Relaxed structures from a DFT study of Bi on Mo's site in free-standing monolayer 2H-MoTe2

They can include metastable forms and reference structures, such as a clean host or a free molecule. Learned potentials proposed many of the starting structures, and made any amorphous part.

A slab (BiMo35Te72, charge +1, net moment 2 μB), relaxed in r2SCAN+rVV10:
108
Lattice="21.2375 0 0 -10.6187 18.3922 0 0 0 20" pbc="T T F"
Te -8.468 17.253 8.087
Te 8.471 17.251 8.085
Te 7.104 2.053 8.217
Te 10.621 2.054 8.21
Te 14.138 2.053 8.217
Te 5.317 5.122 8.221
Te 8.855 5.12 8.215
Te 12.387 5.12 8.215
Te 15.925 5.122 8.221
Te -1.777 5.208 8.15
Te 1.782 5.21 8.151
Te -3.549 8.19 8.211
Te 0.002 8.193 8.231
Te 3.554 8.191 8.211
Te 7.089 8.179 8.21
Te 10.621 8.18 8.21
Te 14.153 8.179 8.209
Te -5.292 11.223 8.204
Te -1.76 11.232 8.204
Te 1.764 11.232 8.205
Te 5.296 11.223 8.204
Te 8.85 11.238 8.215
Te 12.391 11.238 8.215
Te -7.011 14.248 8.196
Te 7.014 14.247 8.197
Te -3.498 14.274 8.215
Te 0.002 14.285 8.207
Te 3.502 14.274 8.214
Te 10.62 14.312 8.207
Te -5.138 17.331 8.17
Te 5.143 17.33 8.17
Te -1.724 17.359 8.201
Te 1.729 17.359 8.202
Te 3.551 2.038 8.253
Te 17.689 2.038 8.252
Te 0.002 2.206 8.374
Mo 10.621 0.006 10.01
Mo 5.334 3.077 10.011
Mo 8.863 3.075 10.01
Mo 12.379 3.075 10.01
Mo 15.907 3.077 10.011
Mo -1.841 3.28 10.015
Mo 1.843 3.281 10.015
Mo 0.002 6.126 10.014
Mo 7.085 6.145 10.011
Mo 10.621 6.144 10.01
Mo 14.157 6.145 10.011
Mo -3.525 6.156 10.012
Mo 3.53 6.157 10.012
Mo -1.783 9.208 10.012
Mo 1.788 9.208 10.012
Mo 5.32 9.197 10.01
Mo 8.854 9.197 10.009
Mo 12.388 9.197 10.009
Mo 15.921 9.197 10.01
Mo -7.05 12.234 10.008
Mo -3.522 12.237 10.01
Mo 0.002 12.249 10.011
Mo 3.527 12.237 10.01
Mo 7.053 12.233 10.008
Mo 10.62 12.272 10.006
Mo -8.768 15.236 10.002
Mo 8.771 15.236 10.002
Mo -5.253 15.315 10.008
Mo -1.743 15.319 10.01
Mo 1.747 15.318 10.01
Mo 5.256 15.314 10.008
Bi 10.619 17.759 9.992
Mo -6.847 18.319 10.006
Mo 6.851 18.32 10.006
Mo -3.463 18.38 10.01
Mo 3.469 18.38 10.01
Te 0.002 2.217 11.671
Te 3.554 2.034 11.769
Te 17.687 2.034 11.77
Te 7.104 2.052 11.803
Te 10.621 2.054 11.811
Te 14.137 2.052 11.804
Te 5.318 5.122 11.801
Te 8.855 5.12 11.806
Te 12.387 5.12 11.806
Te 15.924 5.122 11.801
Te -3.551 8.192 11.811
Te 0.002 8.195 11.794
Te 3.555 8.192 11.812
Te 7.09 8.18 11.81
Te 10.621 8.181 11.809
Te 14.151 8.18 11.811
Te -5.294 11.225 11.815
Te -1.761 11.233 11.817
Te 1.765 11.234 11.817
Te 5.298 11.225 11.815
Te 8.852 11.24 11.801
Te 12.39 11.24 11.8
Te -7.015 14.252 11.816
Te -3.5 14.276 11.803
Te 0.002 14.286 11.814
Te 3.504 14.276 11.804
Te 7.018 14.251 11.816
Te 10.621 14.316 11.799
Te -5.141 17.33 11.845
Te 5.147 17.33 11.846
Te -1.725 17.359 11.819
Te 1.73 17.359 11.818
Te -1.779 5.21 11.877
Te 1.784 5.212 11.877
Te -8.477 17.257 11.913
Te 8.48 17.256 11.915

A slab (BiMo35Te72, charge +1), relaxed in r2SCAN+rVV10:
108
Lattice="21.2375 0 0 -10.6187 18.3922 0 0 0 20" pbc="T T F"
Te -1.799 5.251 8.136
Te 5.17 17.32 8.137
Te 7.103 2.04 8.208
Te 10.624 2.044 8.199
Te 14.161 2.036 8.21
Te 3.558 2.05 8.21
Te -0.002 2.377 8.175
Te 5.323 5.113 8.211
Te 8.857 5.107 8.201
Te 12.393 5.103 8.206
Te 15.933 5.106 8.21
Te 1.801 5.215 8.176
Te -3.547 8.203 8.199
Te 0.007 8.21 8.213
Te 3.556 8.197 8.19
Te 7.088 8.165 8.198
Te 10.621 8.162 8.202
Te 14.157 8.164 8.199
Te -5.285 11.214 8.19
Te -1.76 11.243 8.192
Te 1.765 11.239 8.196
Te 5.295 11.209 8.191
Te 8.849 11.22 8.212
Te 12.4 11.215 8.209
Te -7.008 14.217 8.182
Te 7 14.219 8.176
Te -3.513 14.286 8.212
Te -0.001 14.29 8.192
Te 3.509 14.276 8.214
Te 10.619 14.281 8.212
Te -8.612 17.229 8.188
Te 8.558 17.2 8.176
Te -5.202 17.347 8.182
Te -1.738 17.356 8.189
Te 1.739 17.358 8.199
Te 17.742 2.015 8.253
Mo 10.615 0.001 10
Bi 21.229 0.006 10.001
Mo 5.326 3.061 10
Mo 8.866 3.068 9.999
Mo 12.391 3.054 10
Mo 15.936 3.058 10
Mo 1.867 3.225 10
Mo -1.797 3.321 10
Mo 7.092 6.133 10
Mo 10.623 6.124 10
Mo 14.166 6.129 10
Mo -3.532 6.168 10
Mo -0.017 6.158 10
Mo 3.554 6.182 10
Mo -1.775 9.22 10
Mo 1.791 9.212 10
Mo 5.319 9.187 10
Mo 8.849 9.178 10
Mo 12.392 9.175 10
Mo 15.922 9.193 10
Mo -7.033 12.212 10.001
Mo -3.525 12.237 10
Mo 3.534 12.23 10
Mo 7.04 12.219 10.001
Mo 10.628 12.243 10.001
Mo 0 12.258 10
Mo -8.755 15.193 10.001
Mo 8.754 15.158 10.001
Mo -5.284 15.307 10
Mo -1.744 15.322 10
Mo 1.743 15.315 10
Mo 5.276 15.322 10.001
Mo 6.843 18.285 10
Mo -6.921 18.375 10.001
Mo -3.476 18.372 10
Mo 3.509 18.362 10
Te 17.742 2.016 11.747
Te 7.103 2.041 11.791
Te 10.624 2.044 11.8
Te 14.161 2.036 11.79
Te 3.558 2.051 11.791
Te -0.002 2.377 11.825
Te 5.323 5.113 11.789
Te 8.858 5.107 11.798
Te 12.393 5.102 11.793
Te 15.933 5.106 11.79
Te 1.801 5.215 11.824
Te -3.547 8.203 11.801
Te 0.007 8.21 11.786
Te 3.555 8.197 11.81
Te 7.088 8.165 11.802
Te 10.621 8.162 11.799
Te 14.157 8.163 11.801
Te -5.284 11.214 11.811
Te -1.76 11.243 11.808
Te 1.765 11.239 11.804
Te 5.294 11.209 11.81
Te 8.849 11.22 11.79
Te 12.4 11.215 11.792
Te -7.008 14.217 11.82
Te 6.999 14.219 11.825
Te -3.512 14.286 11.788
Te -0.002 14.29 11.807
Te 3.509 14.276 11.787
Te 10.618 14.28 11.791
Te -8.611 17.229 11.814
Te 8.558 17.201 11.825
Te -5.202 17.348 11.818
Te -1.738 17.356 11.811
Te 1.739 17.358 11.8
Te -1.799 5.252 11.864
Te 5.17 17.32 11.863

A slab (BiMo35Te72, charge +1, net moment 2 μB), relaxed in HSE06:
108
Lattice="21.0747 0 0 -10.5374 18.2512 0 0 0 20" pbc="T T F"
Te 3.521 2.032 8.237
Te 7.042 2.028 8.217
Te 10.537 2.034 8.208
Te 14.032 2.028 8.216
Te 17.553 2.032 8.237
Te 0 2.347 8.178
Te 5.278 5.084 8.216
Te 8.785 5.072 8.211
Te 12.289 5.072 8.211
Te 15.796 5.084 8.216
Te -1.79 5.191 8.167
Te 1.789 5.191 8.167
Te -3.524 8.143 8.2
Te -0.001 8.145 8.222
Te 3.522 8.143 8.199
Te 7.03 8.108 8.207
Te 10.537 8.107 8.211
Te 14.044 8.108 8.207
Te -5.247 11.128 8.2
Te 5.246 11.128 8.2
Te 8.772 11.138 8.216
Te 12.301 11.138 8.216
Te -1.749 11.158 8.202
Te 1.748 11.158 8.203
Te -6.937 14.106 8.167
Te 6.935 14.105 8.167
Te -3.484 14.179 8.223
Te -0.001 14.186 8.203
Te 3.482 14.178 8.222
Te 10.537 14.185 8.237
Te -8.504 17.077 8.179
Te 8.503 17.077 8.178
Te -5.147 17.205 8.168
Te -1.724 17.23 8.2
Te 1.723 17.23 8.2
Te 5.146 17.205 8.167
Bi -0.001 -0.002 9.991
Mo 10.536 0.005 10.001
Mo 8.791 3.045 10.001
Mo 12.283 3.044 10.001
Mo 5.285 3.052 10
Mo 15.788 3.051 10
Mo -1.82 3.242 9.999
Mo 1.819 3.242 9.999
Mo -3.52 6.139 10
Mo -0.001 6.107 10
Mo 3.52 6.14 10
Mo 7.032 6.091 10.001
Mo 10.537 6.083 10.001
Mo 14.042 6.091 10.001
Mo -1.77 9.147 10.001
Mo 1.769 9.147 10.001
Mo 5.272 9.123 10.001
Mo 8.778 9.115 10.001
Mo 12.296 9.115 10.001
Mo 15.801 9.123 10.001
Mo -6.981 12.133 10.001
Mo -3.501 12.145 10.001
Mo 3.5 12.145 10.001
Mo 6.98 12.133 10
Mo 10.537 12.147 10
Mo -0.001 12.167 10.001
Mo -8.639 15.053 9.999
Mo 8.638 15.053 9.999
Mo -5.249 15.197 10.001
Mo -1.732 15.21 10.001
Mo 1.731 15.21 10.001
Mo 5.247 15.197 10
Mo -6.82 18.205 9.999
Mo -3.461 18.23 10.001
Mo 3.46 18.23 10.001
Mo 6.818 18.205 9.999
Te 3.519 2.032 11.762
Te 7.041 2.028 11.785
Te 10.537 2.034 11.794
Te 14.032 2.028 11.785
Te 17.554 2.032 11.762
Te 0 2.343 11.815
Te 5.277 5.084 11.785
Te 8.785 5.072 11.791
Te 12.289 5.072 11.791
Te 15.797 5.084 11.784
Te -1.789 5.189 11.833
Te 1.788 5.19 11.832
Te -3.523 8.143 11.801
Te -0.001 8.144 11.779
Te 3.522 8.143 11.802
Te 7.03 8.108 11.794
Te 10.537 8.107 11.791
Te 14.044 8.108 11.795
Te -5.247 11.129 11.801
Te 5.246 11.129 11.801
Te 8.772 11.138 11.785
Te 12.301 11.138 11.785
Te -1.749 11.158 11.799
Te 1.748 11.158 11.799
Te -6.938 14.107 11.833
Te 6.936 14.107 11.832
Te -3.485 14.179 11.779
Te -0.001 14.186 11.799
Te 3.483 14.179 11.779
Te 10.536 14.186 11.762
Te -8.508 17.079 11.816
Te 8.506 17.079 11.815
Te -5.149 17.205 11.833
Te -1.724 17.23 11.802
Te 1.723 17.23 11.801
Te 5.148 17.205 11.833

A slab (BiMo35Te72, charge +1), relaxed in HSE06:
108
Lattice="21.0747 0 0 -10.5374 18.2512 0 0 0 20" pbc="T T F"
Te -1.788 5.22 8.136
Te 5.124 17.19 8.136
Te 3.535 2.047 8.215
Te 7.05 2.031 8.219
Te 10.541 2.035 8.205
Te 14.05 2.024 8.216
Te 0 2.379 8.185
Te 5.28 5.085 8.219
Te 8.788 5.075 8.207
Te 12.296 5.069 8.217
Te 15.81 5.073 8.216
Te 1.787 5.189 8.186
Te -3.523 8.145 8.211
Te 3.524 8.146 8.194
Te 7.03 8.11 8.209
Te 10.537 8.104 8.207
Te 14.046 8.106 8.205
Te 0.003 8.155 8.219
Te -5.246 11.133 8.194
Te 5.245 11.128 8.194
Te 8.774 11.137 8.219
Te 12.304 11.131 8.219
Te -1.752 11.164 8.198
Te 1.746 11.16 8.206
Te -6.962 14.112 8.186
Te 6.937 14.11 8.186
Te -3.494 14.186 8.224
Te -0.007 14.188 8.198
Te 3.477 14.172 8.219
Te 10.533 14.167 8.215
Te -8.543 17.1 8.199
Te 8.478 17.062 8.186
Te -5.165 17.225 8.186
Te -1.726 17.229 8.194
Te 1.723 17.231 8.211
Te 17.605 2.004 8.266
Mo 10.528 0.009 10
Bi 21.062 0.008 9.995
Mo 5.284 3.047 9.999
Mo 12.295 3.031 10
Mo 15.803 3.044 10
Mo 8.801 3.054 10
Mo 1.857 3.212 9.999
Mo -1.787 3.318 10
Mo -3.503 6.118 10
Mo -0.026 6.119 10
Mo 7.037 6.09 10
Mo 10.537 6.084 10
Mo 14.061 6.089 10
Mo 3.524 6.153 10
Mo 1.774 9.146 10
Mo 5.268 9.127 10
Mo 8.782 9.112 10
Mo 12.293 9.104 10
Mo 15.794 9.13 10
Mo -1.762 9.158 10
Mo -6.976 12.123 10
Mo -3.504 12.146 10
Mo 3.505 12.144 10
Mo 6.972 12.124 10
Mo -0.009 12.173 10
Mo 10.541 12.153 10
Mo 8.685 15.038 9.999
Mo -8.698 15.079 9.999
Mo -5.257 15.203 9.999
Mo -1.732 15.214 10
Mo 1.726 15.199 10
Mo 5.225 15.216 10
Mo 6.771 18.141 10
Mo -6.87 18.245 9.999
Mo -3.449 18.232 10
Mo 3.488 18.228 10
Te 17.604 2.004 11.734
Te 3.535 2.047 11.783
Te 7.049 2.031 11.781
Te 10.54 2.035 11.795
Te 14.05 2.024 11.785
Te 0 2.377 11.811
Te 5.28 5.085 11.781
Te 8.788 5.075 11.794
Te 12.296 5.069 11.783
Te 15.81 5.073 11.784
Te 1.786 5.188 11.813
Te -3.523 8.145 11.789
Te 3.524 8.146 11.806
Te 7.03 8.109 11.791
Te 10.537 8.104 11.794
Te 14.046 8.106 11.795
Te 0.003 8.155 11.781
Te -5.247 11.133 11.806
Te 5.246 11.128 11.806
Te 8.774 11.138 11.781
Te 12.304 11.132 11.781
Te -1.753 11.164 11.802
Te 1.746 11.16 11.794
Te -6.962 14.113 11.812
Te 6.938 14.111 11.813
Te -3.495 14.186 11.775
Te -0.007 14.188 11.802
Te 3.478 14.172 11.781
Te 10.533 14.168 11.783
Te -8.545 17.101 11.795
Te 8.48 17.064 11.811
Te -5.166 17.225 11.812
Te -1.727 17.23 11.806
Te 1.723 17.231 11.789
Te -1.788 5.22 11.864
Te 5.124 17.19 11.864

A slab (BiMo35Te72, charge +1, net moment 4 μB), relaxed in HSE06:
108
Lattice="21.0747 0 0 -10.5374 18.2512 0 0 0 20" pbc="T T F"
Te 0 2.333 8.14
Te -8.519 17.086 8.141
Te 8.519 17.086 8.141
Te 3.511 2.027 8.233
Te 7.036 2.027 8.216
Te 10.538 2.033 8.206
Te 14.039 2.027 8.216
Te 17.565 2.027 8.233
Te 5.274 5.08 8.215
Te 8.783 5.071 8.214
Te 12.292 5.071 8.214
Te 15.802 5.08 8.216
Te -1.78 5.17 8.166
Te 1.78 5.17 8.166
Te -3.521 8.135 8.206
Te 0 8.14 8.223
Te 3.522 8.135 8.206
Te 7.03 8.109 8.206
Te 10.538 8.109 8.214
Te 14.046 8.109 8.206
Te -5.253 11.135 8.206
Te 5.253 11.134 8.206
Te 8.775 11.144 8.216
Te 12.3 11.144 8.216
Te -1.75 11.157 8.204
Te 1.75 11.157 8.205
Te -6.95 14.125 8.166
Te 6.95 14.125 8.166
Te -3.488 14.182 8.223
Te 0 14.188 8.204
Te 3.488 14.181 8.223
Te 10.537 14.197 8.233
Te -5.17 17.208 8.166
Te -1.732 17.234 8.206
Te 1.732 17.234 8.206
Te 5.171 17.208 8.166
Bi 0 0.002 9.999
Mo 10.537 0.009 10.002
Mo 8.79 3.039 10.002
Mo 12.285 3.039 10.002
Mo 15.793 3.049 10.001
Mo 5.281 3.05 10.001
Mo -1.826 3.228 10.001
Mo 1.826 3.228 10.001
Mo -3.511 6.121 10.002
Mo 0 6.099 10.001
Mo 3.512 6.121 10.002
Mo 7.027 6.092 10.002
Mo 10.537 6.084 10.002
Mo 14.048 6.093 10.002
Mo -1.766 9.144 10.002
Mo 1.766 9.144 10.002
Mo 5.277 9.121 10.002
Mo 8.775 9.12 10.002
Mo 12.301 9.12 10.002
Mo 15.798 9.121 10.002
Mo -3.502 12.15 10.002
Mo 3.502 12.15 10.002
Mo -6.992 12.151 10.001
Mo 0 12.168 10.002
Mo 6.992 12.15 10.001
Mo 10.538 12.152 10.001
Mo -8.655 15.056 10.001
Mo 8.655 15.056 10.001
Mo -5.255 15.202 10.001
Mo -1.735 15.209 10.002
Mo 1.736 15.209 10.002
Mo 5.255 15.202 10.001
Mo -6.829 18.219 10.001
Mo -3.481 18.231 10.002
Mo 3.482 18.232 10.002
Mo 6.829 18.218 10.001
Te 3.51 2.027 11.769
Te 7.035 2.027 11.787
Te 10.538 2.033 11.798
Te 14.039 2.027 11.787
Te 17.565 2.027 11.769
Te 5.273 5.08 11.788
Te 8.783 5.071 11.79
Te 12.292 5.071 11.789
Te 15.802 5.079 11.787
Te -1.779 5.169 11.836
Te 1.78 5.169 11.836
Te -3.521 8.135 11.798
Te 0 8.139 11.781
Te 3.522 8.135 11.798
Te 7.03 8.109 11.798
Te 10.538 8.11 11.79
Te 14.045 8.109 11.798
Te -5.253 11.135 11.797
Te 5.254 11.135 11.798
Te 8.775 11.145 11.787
Te 12.3 11.145 11.787
Te -1.75 11.157 11.8
Te 1.75 11.157 11.8
Te -6.951 14.126 11.836
Te 6.951 14.126 11.836
Te -3.489 14.182 11.781
Te 0 14.189 11.8
Te 3.489 14.182 11.781
Te 10.537 14.198 11.769
Te -5.171 17.208 11.836
Te -1.732 17.234 11.798
Te 1.732 17.234 11.797
Te 5.171 17.208 11.837
Te 0 2.332 11.86
Te -8.52 17.087 11.859
Te 8.52 17.086 11.86

A slab (BiMo35Te72, charge +1), relaxed in HSE06:
108
Lattice="21.0747 0 0 -10.5374 18.2512 0 0 0 20" pbc="T T F"
Te 3.515 2.029 8.227
Te 7.036 2.025 8.215
Te 10.535 2.033 8.206
Te 14.031 2.027 8.215
Te 17.557 2.039 8.24
Te -0.013 2.358 8.17
Te 5.272 5.08 8.216
Te 8.781 5.069 8.211
Te 12.286 5.07 8.21
Te 15.794 5.084 8.218
Te -1.795 5.202 8.172
Te 1.78 5.18 8.164
Te -3.525 8.147 8.196
Te -0.001 8.147 8.22
Te 3.519 8.136 8.202
Te 7.028 8.106 8.206
Te 10.534 8.104 8.21
Te 14.042 8.107 8.207
Te -5.243 11.124 8.195
Te 5.247 11.127 8.2
Te 8.771 11.137 8.215
Te 12.3 11.136 8.218
Te -1.747 11.158 8.203
Te 1.75 11.158 8.201
Te -6.928 14.094 8.172
Te 6.941 14.109 8.165
Te -3.482 14.176 8.22
Te 0.002 14.187 8.2
Te 3.488 14.181 8.224
Te 10.545 14.185 8.24
Te -8.502 17.06 8.17
Te 8.531 17.092 8.202
Te -5.161 17.202 8.164
Te -1.731 17.23 8.202
Te 1.723 17.231 8.2
Te 5.153 17.207 8.165
Bi 0.038 0.02 10.001
Mo 10.533 0.006 10
Mo 5.279 3.046 10
Mo 8.786 3.04 10
Mo 12.28 3.043 10
Mo 15.785 3.048 10
Mo 1.834 3.235 10
Mo -1.816 3.251 10
Mo -3.525 6.15 10
Mo -0.002 6.11 10
Mo 3.51 6.126 10
Mo 7.026 6.089 10
Mo 10.533 6.081 10
Mo 14.038 6.09 10
Mo -1.771 9.146 10
Mo 1.766 9.147 10
Mo 5.271 9.118 10
Mo 8.776 9.113 10
Mo 12.293 9.111 10
Mo 15.802 9.123 10
Mo -6.973 12.122 10
Mo -3.501 12.143 10
Mo 3.501 12.144 10
Mo 6.981 12.133 10
Mo 10.532 12.146 10
Mo 0.003 12.169 10
Mo -8.629 15.053 10
Mo 8.639 15.055 10.001
Mo -5.246 15.194 10
Mo -1.732 15.206 10
Mo 1.731 15.21 10
Mo 5.253 15.2 10
Mo -6.819 18.221 10
Mo -3.477 18.229 10
Mo 3.462 18.23 10
Mo 6.821 18.206 10.001
Te 3.515 2.029 11.773
Te 7.036 2.025 11.785
Te 10.534 2.033 11.794
Te 14.031 2.027 11.785
Te 17.557 2.039 11.761
Te -0.013 2.358 11.83
Te 5.272 5.08 11.784
Te 8.781 5.069 11.789
Te 12.286 5.07 11.79
Te 15.794 5.084 11.782
Te -1.795 5.203 11.828
Te 1.78 5.181 11.836
Te -3.525 8.148 11.804
Te -0.001 8.147 11.779
Te 3.519 8.136 11.798
Te 7.028 8.106 11.794
Te 10.534 8.104 11.79
Te 14.043 8.107 11.793
Te -5.243 11.124 11.804
Te 5.247 11.126 11.8
Te 8.771 11.137 11.785
Te 12.3 11.135 11.782
Te -1.747 11.158 11.797
Te 1.75 11.158 11.799
Te -6.928 14.094 11.828
Te 6.941 14.109 11.836
Te -3.482 14.176 11.779
Te 0.002 14.187 11.799
Te 3.487 14.18 11.776
Te 10.545 14.185 11.76
Te -8.502 17.06 11.83
Te 8.531 17.092 11.8
Te -5.161 17.202 11.836
Te -1.731 17.23 11.797
Te 1.723 17.231 11.799
Te 5.153 17.207 11.836

A slab (BiMo35Te72, net moment 1 μB), relaxed in HSE06:
108
Lattice="21.0747 0 0 -10.5374 18.2512 0 0 0 20" pbc="T T F"
Te 0 2.354 8.132
Te -8.533 17.087 8.146
Te 8.533 17.087 8.147
Te 3.502 2.026 8.245
Te 7.034 2.027 8.215
Te 10.538 2.031 8.208
Te 14.041 2.027 8.215
Te 17.573 2.026 8.245
Te 5.273 5.08 8.213
Te 8.783 5.07 8.208
Te 12.292 5.07 8.209
Te 15.802 5.08 8.213
Te -1.783 5.191 8.177
Te 1.783 5.19 8.177
Te -3.52 8.144 8.198
Te 3.52 8.144 8.198
Te 7.027 8.109 8.21
Te 10.537 8.105 8.206
Te 14.047 8.109 8.209
Te 0 8.154 8.211
Te -5.246 11.132 8.194
Te 5.246 11.133 8.194
Te 8.774 11.139 8.215
Te 12.301 11.139 8.215
Te -1.749 11.16 8.201
Te 1.749 11.16 8.202
Te -6.945 14.118 8.186
Te 6.945 14.118 8.187
Te -3.481 14.177 8.212
Te 0 14.188 8.2
Te 3.481 14.177 8.212
Te 10.537 14.185 8.232
Te -5.161 17.203 8.175
Te -1.727 17.228 8.197
Te 1.728 17.228 8.198
Te 5.161 17.203 8.176
Bi 0 0.021 10.002
Mo 10.537 -0.002 9.997
Mo 8.787 3.044 9.997
Mo 12.288 3.044 9.997
Mo 5.277 3.05 9.998
Mo 15.797 3.05 9.998
Mo -1.799 3.235 9.999
Mo 1.799 3.235 9.999
Mo -3.526 6.143 9.998
Mo 0 6.134 9.998
Mo 3.527 6.143 9.998
Mo 7.029 6.086 9.997
Mo 10.537 6.082 9.997
Mo 14.046 6.086 9.997
Mo -5.267 9.13 9.997
Mo -1.765 9.148 9.997
Mo 1.765 9.148 9.997
Mo 5.267 9.13 9.997
Mo 8.783 9.113 9.997
Mo 12.292 9.113 9.997
Mo -6.978 12.122 9.997
Mo -3.501 12.149 9.997
Mo 3.501 12.149 9.997
Mo 6.978 12.122 9.998
Mo 0 12.17 9.997
Mo 10.537 12.151 9.998
Mo -8.67 15.077 9.999
Mo 8.67 15.077 9.999
Mo -5.229 15.191 9.997
Mo -1.734 15.206 9.997
Mo 1.734 15.206 9.997
Mo 5.229 15.191 9.998
Mo -6.849 18.194 9.998
Mo -3.46 18.232 9.997
Mo 3.46 18.232 9.998
Mo 6.848 18.193 9.999
Te 3.504 2.026 11.752
Te 7.035 2.027 11.78
Te 10.537 2.031 11.785
Te 14.04 2.027 11.78
Te 17.572 2.027 11.753
Te 5.274 5.08 11.782
Te 8.784 5.07 11.785
Te 12.291 5.07 11.785
Te 15.801 5.08 11.782
Te -1.783 5.192 11.82
Te 1.783 5.192 11.82
Te -3.52 8.145 11.796
Te 3.52 8.145 11.797
Te 7.028 8.109 11.784
Te 10.537 8.105 11.787
Te 14.047 8.109 11.784
Te 0 8.155 11.784
Te -5.245 11.132 11.8
Te 5.245 11.132 11.8
Te 8.774 11.138 11.78
Te 12.301 11.138 11.78
Te -1.749 11.16 11.792
Te 1.749 11.16 11.792
Te -6.944 14.117 11.81
Te 6.944 14.117 11.81
Te -3.48 14.176 11.782
Te 0 14.188 11.793
Te 3.48 14.176 11.783
Te 10.538 14.184 11.765
Te -5.159 17.202 11.82
Te -1.727 17.228 11.796
Te 1.727 17.228 11.796
Te 5.159 17.202 11.821
Te 0 2.356 11.868
Te -8.531 17.086 11.853
Te 8.531 17.086 11.854

A slab (BiMo35Te72, charge +2, net moment 3 μB), relaxed in HSE06:
108
Lattice="21.0747 0 0 -10.5374 18.2512 0 0 0 20" pbc="T T F"
Te 3.523 2.034 8.222
Te 7.041 2.027 8.216
Te 10.537 2.035 8.199
Te 14.033 2.027 8.215
Te 17.551 2.034 8.223
Te -0.001 2.354 8.2
Te 5.276 5.084 8.215
Te 8.784 5.071 8.211
Te 12.29 5.071 8.211
Te 15.798 5.083 8.216
Te -1.79 5.181 8.151
Te 1.789 5.18 8.151
Te -3.525 8.138 8.202
Te -0.001 8.134 8.23
Te 3.524 8.137 8.202
Te 7.031 8.107 8.199
Te 10.537 8.107 8.211
Te 14.043 8.107 8.199
Te -5.252 11.129 8.202
Te 5.251 11.129 8.202
Te 8.772 11.138 8.215
Te 12.302 11.139 8.215
Te -1.75 11.157 8.199
Te 1.749 11.157 8.199
Te -6.946 14.11 8.151
Te 6.944 14.11 8.151
Te -3.493 14.183 8.23
Te 0 14.186 8.199
Te 3.492 14.183 8.23
Te 10.537 14.182 8.222
Te -8.499 17.074 8.2
Te 8.498 17.074 8.2
Te -5.156 17.209 8.151
Te -1.728 17.234 8.202
Te 1.727 17.234 8.203
Te 5.155 17.21 8.151
Bi -0.001 -0.001 10
Mo 10.536 0.015 10
Mo 8.794 3.038 10
Mo 12.281 3.038 10
Mo 15.789 3.049 10
Mo 5.283 3.051 10
Mo -1.852 3.249 10
Mo 1.851 3.248 10
Mo -3.505 6.123 10
Mo 0 6.077 10
Mo 3.505 6.122 10
Mo 7.028 6.095 10
Mo 10.537 6.083 10
Mo 14.045 6.096 10
Mo -1.772 9.145 10
Mo 1.77 9.145 10
Mo 5.281 9.117 10
Mo 8.772 9.115 10
Mo 12.302 9.115 10
Mo 15.792 9.117 10
Mo -3.503 12.144 10
Mo 3.502 12.144 10
Mo 10.537 12.148 10
Mo -6.988 12.153 10
Mo -0.001 12.167 10
Mo 6.987 12.153 10
Mo -8.65 15.022 10
Mo 8.649 15.023 10
Mo -5.274 15.212 10
Mo -1.732 15.211 10
Mo 1.731 15.211 10
Mo 5.273 15.211 10
Mo -6.798 18.23 10
Mo -3.482 18.224 10
Mo 3.481 18.225 10
Mo 6.797 18.229 10
Te 3.523 2.034 11.778
Te 7.041 2.027 11.785
Te 10.537 2.035 11.802
Te 14.033 2.027 11.786
Te 17.551 2.033 11.778
Te -0.001 2.353 11.8
Te 5.276 5.083 11.785
Te 8.784 5.071 11.79
Te 12.29 5.071 11.79
Te 15.798 5.083 11.785
Te -1.789 5.18 11.849
Te 1.789 5.18 11.849
Te -3.525 8.137 11.799
Te -0.001 8.133 11.771
Te 3.524 8.137 11.798
Te 7.031 8.107 11.802
Te 10.537 8.107 11.79
Te 14.043 8.107 11.802
Te -5.252 11.129 11.798
Te 5.252 11.129 11.798
Te 8.772 11.139 11.785
Te 12.302 11.139 11.785
Te -1.75 11.157 11.802
Te 1.749 11.157 11.801
Te -6.946 14.111 11.849
Te 6.945 14.11 11.849
Te -3.493 14.183 11.771
Te 0 14.186 11.802
Te 3.493 14.183 11.771
Te 10.537 14.182 11.778
Te -8.499 17.074 11.799
Te 8.498 17.073 11.8
Te -5.157 17.209 11.849
Te -1.728 17.234 11.798
Te 1.727 17.234 11.798
Te 5.155 17.209 11.849
